{"compound": "orthorhombic BaBiO2I", "space_group": "#63", "method": "MACE-MPA-0 (machine-learned potential)", "highest zone-centre vibration of the computed cell [cm⁻¹]": 501.9}
{"compound": "tetragonal PdPtGe", "space_group": "#129", "method": "PBEsol", "resistivity times mean free path, ρλ (along c) [10⁻¹⁶ Ω m²]": 58.04}
{"compound": "orthorhombic Ca2MgPd2", "space_group": "#71", "system": "biaxial ε∥ = +1.6%, (001) plane", "method": "AM05", "density of states within about 0.2 eV of the Fermi level [states/eV per atom]": 0.425}
{"compound": "Cu3AsSe2S2", "space_group": "Cmm2", "method": "HSE06", "formation energy [eV/atom]": -0.2}